Computed values

With transition-state theory on rev-vdW-DF2//r²SCAN+rVV10, we obtain for the reaction N-H* + SiMe4 → N-SiMe3* + CH4 (first ligand exchange) on β-Si3N4(0001) with NH2 at 6.0 × 10¹⁴ cm⁻² and NH at 6.0 × 10¹⁴ cm⁻² (1.50 nm² cell) (remark: r2SCAN+rVV10 missed its lab check on barriers) a base-10 logarithm of the forward reaction rate constant (s⁻¹) from the adsorbed complex at 100 °C of -17.7, a base-10 logarithm of the forward reaction rate constant (s⁻¹) from the adsorbed complex at 200 °C of -11.4, a base-10 logarithm of the forward reaction rate constant (s⁻¹) from the adsorbed complex at 300 °C of -7.3 and a base-10 logarithm of the forward reaction rate constant (s⁻¹) from the adsorbed complex at 400 °C of -4.4.

Calculations on the reaction Ti(CH3)Cl3* → TiCl3* + CH3* on Si-terminated C54-TiSi2(111) precovered with 8.8 CH3 per nm² (1.36 nm² cell) with rev-vdW-DF2 (remark: this method missed its lab check on clean surfaces' barriers; the surface itself rearranges; the layer rearranges into a higher form than its reference, and a lower one may exist; may include a further rebuilding of the surface; only an estimate, as no saddle converged) yield a TS energy vs. gas-phase reactant of 1.92 eV.